DFT results

1. MgScRhIn₃ intermetallic (space group Pmma, #51): GGA-PBEsol N(E) within ~0.4 eV of E_F 0.333 states/eV per atom
2. BaZnIn intermetallic (space group C2/m, #12), neutral Znᵢ defect, supercell of 24 atoms: GGA-PBEsol N(E) within ~0.4 eV of E_F 0.581 states/eV per atom
3. Pt₂TaSSe₅ (space group Cm, #8), neutral V_{Se} defect (site 1 of 5), supercell of 36 atoms: HSE06+D3(BJ) (remark: doubtful: the average over energy may be far from the value at the Fermi level itself, and can even change the other way) N(E) within ~0.4 eV of E_F 0.155 states/eV per atom
4. Sr2LuWO6 (space group C2/m), neutral Sr interstitial, 30-atom cell: r2SCAN+D3(BJ) N(E) within ~0.4 eV of E_F 0.382 states/eV per atom
5. PtGaAl₄ intermetallic (space group Fddd, #70), neutral Al_{Ga} defect, supercell of 24 atoms: r²SCAN N(E) within ~0.4 eV of E_F 0.235 states/eV per atom
6. Ag₅Cu₃ intermetallic (space group P4mm, #99), Fe_{Cu} defect (site 1 of 3), 1 in every 12 substituted: r2SCAN+rVV10 N(E) within ~0.4 eV of E_F 0.328 states/eV per atom, spin polarisation in the vicinity of the Fermi level -15.88 %, total spin magnetic moment of the cell 3.215 μ_B, max. atomic spin moment m_s 3.158 μ_B
7. Rh₂Ga₂Ge (rhodium gallium germanide) (space group P3̄m1, #164), neutral Rh_{Ge} defect, supercell of 30 atoms: HSE N(E) within ~0.4 eV of E_F 0.380 states/eV per atom
8. La₂Cu₄AlSn₃ intermetallic (space group C222, #21), Zn_{Sn} defect (4-fold site), 1 in every 9 substituted: GGA-PBEsol N(E) within ~0.4 eV of E_F 0.421 states/eV per atom